Calculated properties

Q: What does r²SCAN shifted to the HSE06 gap give for tetragonal lithium metaborate?
A: The absorption threshold for vertical transitions at α = 1 μm⁻¹ is 10.30 eV, the computed energy difference ΔE (absorption onset minus band gap) is 1.09 eV, the absorption threshold for vertical transitions at α = 10 μm⁻¹ is 10.63 eV, the absorption coefficient at 589 nm from direct transitions is 0.00 per μm and the ideal solar cell efficiency for a 0.5 μm thick absorber with direct absorption only is 0.0 %.

Q: What does r²SCAN+rVV10 shifted to the HSE06 gap give for GaLiRb2Cl6 (P-3m1, No. 164)?
A: The absorption threshold for vertical transitions at α = 1 μm⁻¹ is 5.13 eV, the computed energy difference ΔE (absorption onset minus band gap) is 0.39 eV, the absorption threshold for vertical transitions at α = 10 μm⁻¹ is 5.65 eV, the absorption coefficient at 589 nm from direct transitions is 0.00 per μm and the ideal solar cell efficiency for a 0.5 μm thick absorber with direct absorption only is 0.0 %.

Q: What does r²SCAN shifted to the HSE06 gap give for GaHo3O6 (Cmc21, No. 36) (remark: 4f levels left out)?
A: The absorption threshold for vertical transitions at α = 1 μm⁻¹ is 5.56 eV, the computed energy difference ΔE (absorption onset minus band gap) is 0.23 eV, the absorption threshold for vertical transitions at α = 10 μm⁻¹ is 6.25 eV, the absorption coefficient at 589 nm from direct transitions is 0.00 per μm and the ideal solar cell efficiency for a 0.5 μm thick absorber with direct absorption only is 0.0 %.

Q: What does r²SCAN+U+rVV10 shifted to the HSE06 gap give for In3MnK3Br8 (R-3m, No. 166)?
A: The absorption threshold for vertical transitions at α = 1 μm⁻¹ is 3.84 eV, the computed energy difference ΔE (absorption onset minus band gap) is 0.39 eV, the absorption threshold for vertical transitions at α = 10 μm⁻¹ is 4.20 eV, the absorption coefficient at 589 nm from direct transitions is 0.00 per μm and the ideal solar cell efficiency for a 0.5 μm thick absorber with direct absorption only is 0.2 %.

Q: What does r²SCAN+rVV10 shifted to the HSE06 gap give for C12H8N2O7S (Cc, No. 9)?
A: The absorption threshold for vertical transitions at α = 1 μm⁻¹ is 3.84 eV, the computed energy difference ΔE (absorption onset minus band gap) is 0.09 eV, the absorption threshold for vertical transitions at α = 10 μm⁻¹ is 3.96 eV, the absorption coefficient at 589 nm from direct transitions is 0.00 per μm and the ideal solar cell efficiency for a 0.5 μm thick absorber with direct absorption only is 0.2 %.

Q: What does r²SCAN shifted to the HSE06 gap give for Sr4O3F2 (C2/m, No. 12)?
A: The absorption threshold for vertical transitions at α = 1 μm⁻¹ is 4.88 eV, the computed energy difference ΔE (absorption onset minus band gap) is 0.08 eV, the absorption threshold for vertical transitions at α = 10 μm⁻¹ is 5.69 eV, the absorption coefficient at 589 nm from direct transitions is 0.00 per μm and the ideal solar cell efficiency for a 0.5 μm thick absorber with direct absorption only is 0.0 %.

Task: estimate the r²SCAN shifted to the HSE06 gap result for HfEuF7 (P21, No. 4).
Answer: absorption threshold for vertical transitions at α = 1 μm⁻¹ 5.12 eV, computed energy difference ΔE (absorption onset minus band gap) 0.01 eV, absorption threshold for vertical transitions at α = 10 μm⁻¹ 11.17 eV, absorption coefficient at 589 nm from direct transitions 0.00 per μm and ideal solar cell efficiency for a 0.5 μm thick absorber with direct absorption only 0.0 %

Q: What does r²SCAN shifted to the HSE06 gap with spin–orbit coupling give for WBiO4F (C2/m, No. 12)?
A: The absorption threshold for vertical transitions at α = 1 μm⁻¹ is 4.92 eV, the computed energy difference ΔE (absorption onset minus band gap) is 0.10 eV, the absorption threshold for vertical transitions at α = 10 μm⁻¹ is 5.01 eV, the absorption coefficient at 589 nm from direct transitions is 0.00 per μm and the ideal solar cell efficiency for a 0.5 μm thick absorber with direct absorption only is 0.0 %.

Q: What does r²SCAN shifted to the HSE06 gap with spin–orbit coupling give for Pb2CaSrBr8 (P2/m, No. 10)?
A: The absorption threshold for vertical transitions at α = 1 μm⁻¹ is 3.62 eV, the computed energy difference ΔE (absorption onset minus band gap) is 0.30 eV, the absorption threshold for vertical transitions at α = 10 μm⁻¹ is 3.82 eV, the absorption coefficient at 589 nm from direct transitions is 0.00 per μm and the ideal solar cell efficiency for a 0.5 μm thick absorber with direct absorption only is 0.8 %.

Q: What does r²SCAN shifted to the HSE06 gap give for TiBaSi2O7 (C2, No. 5)?
A: The absorption threshold for vertical transitions at α = 1 μm⁻¹ is 4.43 eV, the computed energy difference ΔE (absorption onset minus band gap) is 0.16 eV, the absorption threshold for vertical transitions at α = 10 μm⁻¹ is 4.75 eV, the absorption coefficient at 589 nm from direct transitions is 0.00 per μm and the ideal solar cell efficiency for a 0.5 μm thick absorber with direct absorption only is 0.0 %.

Task: estimate the r²SCAN shifted to the HSE06 gap result for ZnSrB2O5 (C2, No. 5).
Answer: absorption threshold for vertical transitions at α = 1 μm⁻¹ 6.13 eV, computed energy difference ΔE (absorption onset minus band gap) 0.59 eV, absorption threshold for vertical transitions at α = 10 μm⁻¹ 7.64 eV, absorption coefficient at 589 nm from direct transitions 0.00 per μm and ideal solar cell efficiency for a 0.5 μm thick absorber with direct absorption only 0.0 %

Q: What does r²SCAN+U shifted to the HSE06 gap give for BaCaFeF7 (P2/c)?
A: The absorption threshold for vertical transitions at α = 1 μm⁻¹ is 5.42 eV, the computed energy difference ΔE (absorption onset minus band gap) is 0.15 eV, the absorption threshold for vertical transitions at α = 10 μm⁻¹ is 6.24 eV, the absorption coefficient at 589 nm from direct transitions is 0.00 per μm and the ideal solar cell efficiency for a 0.5 μm thick absorber with direct absorption only is 0.0 %.